Calculated properties

Compound & Symmetry & System & Theory & Result \\
\hline
Mo$_{3}$Cr & P4/mmm, #123 & tungsten substituting for molybdenum (14-fold site), 1 out of 24 & DFT (r2SCAN) & a-axis length 3.083 Å; cell parameter along the c axis 6.161 Å; mean dopant–neighbour distance over the 14 closest atoms 2.847 Å; change in cell volume per atom 0.051 % \\
scandium arsenide & P6$_{3}$/mmc, #194 & - & DFT (r2SCAN) & a-axis length 3.865 Å; cell parameter along the c axis 12.93 Å \\